r²SCAN+U run on Cu2Mn3F10 (space group P-1) finished: atomic volume = 12.7 Å^3/atom